1. C18H14F6N2 (P2_1/c, #14): r²SCAN+rVV10 volume per atom 9.7 A^3/atom